## the reaction cyclo[CCCCHCH]* → CCHCHCC* on Si/Ti-terminated Ti5Si3(0001)
rev-vdW-DF2 results
remark: the program warned about an electronic state
carbon–carbon distance in the transition structure (bond being broken): 2.06 angstrom
rigid-slab imaginary frequency at the first-order saddle point, given as a positive number: 255 cm-1
transition-state net Bader charge of the adsorbate: -2.46 e
ZPE difference between transition state and initial state: -0.07 eV

## gaseous Si(NMe2)2(OEt), name: bis(dimethylamido)(ethoxo)silicon
binary-encounter-Bethe (BEB) theory on Hartree-Fock orbitals with an ωB97M-V threshold results
remark: this method missed its lab check
maximum total electron-impact ionization cross section: 25.0 Å²

## reaction Al(CH3CH(CH2)CH3)2(iPr-amd)* → Al(CH3CH(CH2)CH3)(iPr-amd)* + CH3CH(CH2)CH3* on Al/Cu-terminated θ-CuAl2(101), iPr-amd: N,N'-diisopropylacetamidinate
harmonic transition-state theory on RPBE//rev-vdW-DF2 results
log10 of the reverse rate constant in s⁻¹ at 300 °C, per site at unit coverages: -2.0
log10 of the fraction of gas-phase collisions with the surface that lead to reaction at 300 °C: -24.0

## amorphous indium gallium oxide with an atomic In:Ga ratio of 2:1, O atom (neighbours In at 2.06 Å (which has 4 O), In at 2.06 Å (5 O), In at 2.12 Å (6 O)), sample 7, generated by quenching, no defect introduced, smeared by 1 eV, energy axis anchored to the peak position measured for ZnO
r²SCAN with a full core hole results
remark: not checked against measurements; a learned potential made the glass
O K-edge absorption intensity at the top of peak 1 of 4 (as a cross section): 0.98 Mb
absolute height of the 2nd of 4 peaks in the oxygen K-edge absorption spectrum: 0.68 Mb
O K-edge XANES peak cross-section (peak 3 of 4): 0.84 Mb
maximum cross-section of the 4th of 4 peaks in the O K-edge absorption spectrum: 0.46 Mb